Computed values

According to HSE06 on r2SCAN geometries, an interstitial metal impurity, Ca, in hydrogenated amorphous Si with 10 at.% H (mean of per-cell minimum-energy sites) (remark: not checked against measurements; a learned potential made the glass) has an E(+2/0) - E_VBM of 0.70 eV.
According to r2SCAN with HSE06 band edges + a hydrogenic model with r2SCAN's band mass, the Ag_i defect in AlGa7As8 (F-43m) (ordered alloy) (remark: a lower state may be missing; spin-orbit coupling matters here, and is left out; less sure for a partly filled d or f shell) has an E(+1/0) - E_VBM of 1.48 eV and an E_CBM - E(+1/0) of 0.01 eV.
According to PBEsol, (Sc, Li) co-doped anatase TiO2 (1 Sc_Ti + 1 Li_i in 16 f.u.) (most stable configuration found, fully relaxed cell) (remark: the same calculation in r2SCAN+rVV10 missed its lab check; the rutile cell can't hold a distortion that may lower it; these methods wrongly put other TiO2 phases below rutile) has a relative energy (rutile = 0) of -76.6 meV per formula unit.
According to r²SCAN, N_O point defect close to the interface of amorphous Al2O3 on amorphous In3GaZn2O8 (a-In3GaZn2O8 side, 2.4 Å from interface 1, local coordination 2 Ga + 1 Zn) (remark: one site in one model; a metastable level in HSE06; the glass itself may hold the carrier; includes a wider rearrangement of the stack; not converged with the cell's size; its depth differs with its charge; the same calculation in HSE06 missed its lab check) has a thermodynamic transition level ε(+5/+4) relative to the valence band maximum of amorphous In3GaZn2O8 of 1.07 eV.
At the HSE06 ΔSCF on r2SCAN+rVV10 geometries level, a Ru atom (bonded to 7 C, and to O of the surface) of intact adsorbed Ru(EtCp)2 on clean monoclinic HfO2(001) surface (adsorption density 0.95 nm⁻²) (remark: not checked against measurements; the surface is metastable, as it has a lower form; partly dissociated, with a bond stretched by over 18%; a bond of the surface opens; less sure for a transition metal in a compound) shows a core-level Ru 3d5/2 binding-energy shift (relative to Ru bonded to 10 C in gaseous Ru(EtCp)2) of 0.57 eV.
According to HSE06 on r2SCAN geometries, an O atom (bonded to 1 In, 1 Ga and 2 Zn; 3.62 Å from the defect) at an O vacancy holding one H (charge -1; as H on metal; the missing O was bonded to 1 In and 3 Zn; nearest metals In at 1.6 Å, Zn at 2.0 Å, Zn at 2.0 Å, Zn at 2.2 Å and Zn at 3.1 Å) in amorphous In-Ga-Zn oxide (In:Ga:Zn = 2:1:3) (remark: such values missed their lab check; a learned potential made the glass; it may ionize in a larger cell; metals trap two of the electrons, and in HSE06 such forms are almost never as stable as charge +1) has a ¹⁷O quadrupole coupling constant (C_Q) of 4.41 MHz.
According to HSE06, the Zn_Al-Mg_Al associate in sapphire (alumina) (charge -1, spin 1/2, about C1 symmetry, nucleus: O with 3 Al at 1.83 to 1.94 Å and 1 Zn at 1.92 Å, 3.92 Å from the atom with the most spin) (remark: HSE06, which gave the structure, may spread the hole too far) has an oxygen-17 hyperfine interaction tensor eigenvalue closest to zero of -3.93 MHz, an intermediate-magnitude principal value of the ¹⁷O hyperfine tensor of -4.02 MHz, a principal component of A(¹⁷O) with the largest absolute value of -38.2 MHz and a core-polarization contribution to the ¹⁷O isotropic hyperfine coupling constant of 9.32 MHz.
At the LAK on r2SCAN geometries level, a Zn atom (bonded to 5 O at 2.00 to 2.17 Å) in non-crystalline In–Ga–Zn oxide with [In]:[Ga]:[Zn] = 5:1:3 (quenched, defect-free, sample ID 6) (remark: such values missed their lab check; a learned potential made the glass) shows a ⁶⁷Zn quadrupolar coupling constant C_Q of -11.5 MHz.
According to LDA on r2SCAN+rVV10 geometries, an isolated slab with 6 metal-atom layers built from bulk ferroelectric Pca21 ZrO2 in the (101) orientation (polar axis: c, supercell: 1×2, negative-to-positive face transfer: 1 O²⁻ per 74 Å²) (remark: not checked against measurements) has a vacuum level step across the film (positive-polarization side minus negative-polarization side) of 0.22 eV.
At the rev-vdW-DF2 level, subsurface interstitial N under the Al-terminated Al3Ta(110) surface (1.4 N atoms/nm², most stable site 2.15 to 5 Å deep) shows a N vib. freq. (fixed host, min. of 3 modes) of 441 cm^-1, a wavenumber ν̃ of the second highest of three localised nitrogen vibrations in a static lattice of 454 cm^-1 and a highest of the three vibrational frequencies of N (host atoms fixed) of 490 cm^-1.
According to r²SCAN, heavily Bi-doped GaN (P6₃mc) at a doping level of 6.1×10²⁰ cm⁻³ (1.39% of N replaced) (neutral dopants in a periodic supercell, undoped r2SCAN lattice parameters, without SOC) (remark: not checked against measurements) has an impurity scattering potential for electrons (rms matrix element times cell volume) at q = 0.40 Å⁻¹ and 0.65 eV from the conduction band edge of 60 eV Å³.
According to r2SCAN+rVV10 on r2SCAN geometries, (111) cleavage through a layer of interstitial O in CoSi2 (cobalt disilicide) (Fm-3m) (C1 fluorite type, O density 2.05 nm⁻² (1/4 planar primitive cells), cell kept neutral, split between atomic planes 1.53 Å apart, Si as the outermost layer on each side) (remark: not checked against measurements) has a change in unrelaxed cleavage energy per O atom with respect to the pristine crystal of 0.08 eV, a critical stress σc for rigid cleavage, estimated at the r²SCAN peak-stress opening of 31.8 GPa and a peak traction change Δσ_max/σ_max,0 relative to the pure crystal (estimated at the r²SCAN peak opening) of -0.2 %.
According to TASK on r2SCAN geometries, ZnO (hexagonal, P63mc) with 6.25% As occupancy on the Zn site (2.6×10²¹ cm⁻³) (periodic array of neutral dopants, undoped r2SCAN lattice, site symmetry m, no SOC) (remark: not checked against measurements) has an unfolded spectral weight at the Fermi level of 55 %, an As contribution to the band at the Fermi level of 10 % and a replaced-atom character of the undoped band at the Fermi surface of 2.7 %.
At the optB88-vdW//rev-vdW-DF2 level, CH3O on Mo(110) with 6.2 preadsorbed I atoms per nm² (periodic surface cell of 1.12 square nanometres) (remark: the same calculation in rev-vdW-DF2 missed its lab check on clean surfaces) shows a formation energy E_f with respect to gaseous CH4, H2O and H2 of -0.26 eV and an E_ads − E_ads(clean surface), positive if weaker of 0.38 eV.
According to HISS, C on O's site next to interstitial H in HfZrO4 (Pc) (on the O site with 2 Hf + 1 Zr neighbours at a mean 2.11 Å, net spin 1 μB at charge +2 and 0 μB at charge +1, in a metastable form at charge +1) (remark: it has rearranged away from the named sites; one charge is never the lowest (negative U); such values missed their lab check) has a reorganisation energy λ for q = +2, starting at the q = +1 equilibrium geometry of 1.18 eV, a dimensionless Huang–Rhys coupling constant S for the defect relaxing in charge state +2 from its charge +1 geometry of 24, an effective phonon energy ħΩ in charge state +2, along the +2/+1 configuration coordinate of 43 meV, a reorganisation energy λ for q = +1, starting at the q = +2 equilibrium geometry of 1.17 eV, a dimensionless Huang–Rhys coupling constant S for the defect relaxing in charge state +1 from its charge +2 geometry of 26 and an effective phonon energy ħΩ in charge state +1, along the +2/+1 configuration coordinate of 39 meV.
At the RPBE-D3//r2SCAN+rVV10 level, SiH2(NHtBu)2 adsorbed on bare rutile TiO2(110) (adsorbed without dissociation, 0.65/nm²) (remark: not checked against measurements; depends on the slab's thickness; at best metastable, as a reacted form is lower in r2SCAN+rVV10) shows a binding energy to the surface (negative if bound) of -1.83 eV.
According to G0W0@ωB97X-D3(BJ)//ωB97X-D3(BJ), gaseous MgCl(NiPr2) (name: chloro(diisopropylamido)magnesium) (remark: not checked against measurements) has an ionization energy of occupied level 2, counted from the highest, degenerate levels grouped of 10.4 eV, an ionization energy of occupied level 3, counted from the highest, degenerate levels grouped of 11.2 eV, an ionization energy of occupied level 4, counted from the highest, degenerate levels grouped of 11.8 eV, an ionization energy of occupied level 5, counted from the highest, degenerate levels grouped of 12.2 eV, an ionization energy of occupied level 6, counted from the highest, degenerate levels grouped of 12.3 eV and an ionization energy of occupied level 7, counted from the highest, degenerate levels grouped of 12.7 eV.
At the HSE06 level, interstitial H near the HfO2/In-terminated InAs(001) interface (7.1 Å into the InAs from interface 2, the lower cation-terminated (001) face of InAs against HfO2, bonded to 1 As at charge +1, bonded to 1 In at charge -1) (remark: one site in one model) shows a net spin moment of the cell at charge 0 of 1 μB, a minimum bond length at the H atom (H–As bond), charge state 0 of 1.561 angstrom, a Q(H) from IAO analysis, charge state 0 of -0.02 e and a peak single-atom spin from Hirshfeld population analysis, on In, in the 0 charge state of 0.31 μB.
At the r²SCAN level, a Ga atom (bonded to 4 O; 3.99 Å from the defect) at an O vacancy holding one H (charge +1; as H on metal; the missing O was bonded to 3 Ga; nearest metals Ga at 1.9 Å, Ga at 2.4 Å, Ga at 2.8 Å, Zn at 2.9 Å and Zn at 3.4 Å) in amorphous oxide of Ga and Zn in the atomic ratio 1:1 (remark: such values missed their lab check; a learned potential made the glass) shows a nuclear quadrupole coupling constant C_Q of ⁷¹Ga of 15.0 MHz and an asymmetry parameter of the nuclear quadrupole interaction of 0.82.
According to HSE06, an interfacial O-vacancy–2H complex at the Al2O3/GaAs(001) interface with As termination (1.8 Å into amorphous Al2O3 from interface 1, the upper As-terminated GaAs(001) face against Al2O3) (remark: one site in one model; not checked against measurements) has a binding energy (positive if bound) relative to 2 separate atoms of interstitial H 4.4 Å into the amorphous Al2O3 (Fermi level at the VBM of GaAs) of 0.81 eV, a binding energy (positive if bound) relative to 2 separate atoms of interstitial H 4.4 Å into the amorphous Al2O3 (Fermi level at mid-gap of GaAs) of 0.25 eV and a binding energy (positive if bound) relative to 2 separate atoms of interstitial H 4.4 Å into the amorphous Al2O3 (Fermi level at the CBM of GaAs) of -1.00 eV.
According to PBEsol on r2SCAN+rVV10 geometries, a shorted capacitor of wurtzite Ga0.67Sc0.33N (0001) between Re(0001) electrodes (8 cation planes thick, ordered alloy with zigzag chains of the rarer cation, hcp Re strained to fit the film, single domain) (remark: the same calculation in r2SCAN+rVV10 missed its lab check; an interface reacted; includes any change in the interface's bonding) has a change in electron Schottky barrier height on polarization reversal (P away from minus toward the electrode) of -0.13 eV.
According to r²SCAN, a Ga atom (bonded to 5 O; to 4 O without the defect; 3.55 Å from the defect) at an O vacancy holding one H (charge -1; as H on metal; the missing O was bonded to 3 In and 1 Zn; nearest metals Zn at 2.1 Å, In at 2.3 Å, In at 2.5 Å, In at 2.5 Å and In at 2.8 Å) in InGaZnO4 (amorphous, low density, 5.53 g/cm³) (remark: not checked against measurements; a learned potential made the glass; it may ionize in a larger cell; metals trap two of the electrons, and in HSE06 such forms are almost never as stable as charge +1; without the cell's charged background, about 0.2 eV higher per unit of positive charge; with the core hole its sign may differ) has an initial-state ΔBE(Ga 1s) vs. the Ga mean in the defect-free film of -0.13 eV and an initial-state ΔBE(Ga 1s) vs. the same atom without the defect of -0.38 eV.
According to HSE06, the C_i defect in zinc-blende indium phosphide (F-43m) (charge q = 0, 2S = 2) has a minimum carbon–phosphorus separation r_min of 1.69 angstrom, a minimum carbon–indium separation r_min of 2.18 angstrom and a distance between C and its 2nd closest neighboring In atom of 2.21 angstrom.
At the r²SCAN level, a Zn atom (bonded to 4 O; 3.24 Å from the defect) at interstitial H (charge -1; as a hydroxyl; nearest metals Ga at 2.5 Å, Ga at 2.8 Å, Ga at 2.8 Å, Ga at 2.8 Å and Zn at 3.2 Å) in amorphous Ga-Zn oxide (Ga:Zn = 5:1) (remark: such values missed their lab check; a learned potential made the glass; metals trap two of the electrons) shows a ⁶⁷Zn quadrupolar coupling constant C_Q of 24.7 MHz and an asymmetry parameter of the nuclear quadrupole interaction of 0.69.
According to rev-vdW-DF2, the reaction CH3CH2I* → CH3CHI* + H* on Ru(0001) precovered with 1.3 hfac per nm² (1.59 nm² cell, hfac: hexafluoroacetylacetonate) (remark: this method missed its lab check on clean surfaces' barriers; only an estimate, as no saddle converged; the clean surface's cell may differ in width; the clean surface's value is doubtful; further bonds break past the saddle) has a TS energy shift, covered minus clean surface, gas-referenced of 0.18 eV.
According to HSE06, a vanadium-for-aluminum substitution in wurtzite aluminum nitride (charge -1, spin 3/2, about C1 symmetry, nucleus: Al with 4 N at 1.84 to 1.91 Å, 3.14 Å from the atom with the most spin) (remark: the isotropic part lacks core polarization) has a ²⁷Al isotropic hyperfine coupling constant of 5.38 MHz and an axial part b of the aluminum-27 hyperfine interaction (A∥ = A_iso + 2b) of 0.48 MHz.
At the rev-vdW-DF2 level, an ordered monolayer of the amine C8H19N (R-NH2 → RNH2*, R = octyl) on clean MgO(100) (packing density 3.79 molecules/nm², 1 per supercell) shows a number of gauche defects in the chains of 0 per cell, an average number of bonds to the surface of 1 per molecule and an adsorbate–surface N–Mg bond length of 2.29 angstrom.
At the ωB97M-V//ωB97X-D3(BJ) level, the gas-phase reaction Ir(EtCp)(CO)2 + OH → Ir(cyclo[C(CHCH3)CHCHCHCH])(CO)2 + H2O shows a κ_Eck at 100 °C for the highest-lying TS of 1, a κ_Eck at 200 °C for the highest-lying TS of 1, a κ_Eck at 300 °C for the highest-lying TS of 1 and a κ_Eck at 400 °C for the highest-lying TS of 1.
According to HSE06, an O vacancy near the interface of HfO2 on In-terminated InP(001) (1.2 Å into the amorphous HfO2 from interface 1, the upper cation-terminated (001) face of InP against HfO2, at a site bonded to 2 Hf + 1 In) (remark: one site in one model; a metastable level; this method missed its lab check) has an energy of the +1/0 transition level relative to the valence-band edge of InP of 1.00 eV, a (+1/0) charge transition level below the CBM of InP of 0.32 eV, a thermodynamic transition level ε(+1/0) relative to the valence band maximum of amorphous HfO2 of 2.74 eV and a (+1/0) charge transition level below the CBM of amorphous HfO2 of 2.81 eV.
At the PBEsol level, Ge on W's site at the ⟨100⟩ edge dislocation in W (Im-3m) (Burgers vector ⟨100⟩, line along ⟨011⟩, glide plane (011), one defect per 8.9 Å of line) (remark: the same calculation in r2SCAN missed its lab check) shows a defect–dislocation binding energy, positive for attraction of 2.06 eV.
At the optB88-vdW//rev-vdW-DF2 level, SiH2Cl2* → SiHCl2* + H* on CsCl-type RuSi(110), Ru/Si termination, 2.1 C(CH2)3 per nm² precoverage (0.97 nm² cell, tmm: trimethylenemethane) (remark: not checked against measurements; the surface itself rearranges; the layer rearranges into a higher form than its reference, and a lower one may exist; an adsorbed state may be short-lived; it may split as it lands) shows a ΔE of reaction with adsorbates at infinite separation of -0.54 eV.
According to rev-vdW-DF2, CH(ads) on NiAl(100) with Al termination has an adsorbate net charge from Bader charge analysis of -2.15 e, a work function shift on adsorption at 1 adsorbate per 1.0 nm² of -0.13 eV and a highest harmonic vibrational frequency of the adsorbate of 2909 cm^-1.